- IrCu$_{2}$Al (space group P4/mmm): PBE E$_{f}$ -0.1 eV per atom
- InFeSeTe (space group P3m1): LDA (remark: doubtful: it includes the strain energy of another functional's geometry) E$_{f}$ -0.1 eV per atom